Compound & Symmetry & Method & 450 nm reflectance [%] & 550 nm reflectance [%] & 633 nm reflectance [%] & 650 nm reflectance [%] \\
\hline
silver tantalum niobium sulfide AgTaNbS4 & P3m1 & r²SCAN+rVV10 & 36 & 30 & 30 & 29 \\
Pd2Pt2Cu intermetallic & R-3m & r2SCAN meta-GGA & 61 & 70 & 73 & 73 \\
thallium bismuth telluride Tl3BiTe & P21/m & r²SCAN+rVV10 & 56 & 54 & 52 & 52 \\
LaMg3Ag2 intermetallic & C2/m & r2SCAN meta-GGA & 59 & 66 & 67 & 68 \\